1. tetragonal Zn2SSe (P-4m2): Stillinger-Weber (force field) energy relative to the P3m1 phase -1.91 meV per atom
2. monoclinic ZrSSe (P21/m): PET-OMAD-S+D3(BJ) (machine-learned potential) energy relative to the P3m1 phase 1.28 meV per atom